DFT results

| crystal | space group | case | experiment | method | remark | result |
|---|---|---|---|---|---|---|
| trigonal HfZrTiN3 | P3m1 | Nb dopant on a Ti site (Nb(Ti)), 1 out of 4 | - | PET-OMat-S (machine-learned potential) | - | energy of substitution 1.43 eV |
| tetragonal LiAlO2(001) surface | P41212 | t_film = 11.0 Å | - | LDA | doubtful: it includes the strain energy of another functional's geometry | specific surface energy 1.85 J/m² |
| fcc Ti | - | - | - | revPBE | - | mean density of states in a window of roughly ±0.4 eV centred on EF 1.704 states/eV per atom |
| tetragonal HfZrC2(110) surface | P4/mmm | t_film = 7.0 Å | - | MACE-MPA-0 (machine-learned potential) | - | specific surface energy 2.04 J/m² |
| monoclinic Sn2PtS3Se3 | Cm | nanosheet, 1-layer | - | r2SCAN+rVV10 | doubtful | ionisation energy 6.05 eV |
| In2GaSb2As | Cm | (010) surface, 6.7 Å film | - | r2SCAN+D4 | doubtful: it includes the strain energy of another functional's geometry | specific surface energy 0.61 J/m² |
| cubic Co(001) surface | Fm-3m | t_film = 10.4 Å | Co (Fm-3m): mean surface energy = 1.95 J/m² (solid-vapour, near melting point) | GGA-PBE | doubtful: it includes the strain energy of another functional's geometry | specific surface energy 2.48 J/m² |
| 1T-PtSSe | - | - | - | PBE+D3(BJ) | - | unit-cell parameter a 3.678 Å; lattice parameter c 4.704 Å; theoretical density 9.226 g cm⁻³; mean distance to the closest neighbouring atom 2.450 Å; avg. interlayer spacing 4.704 Å |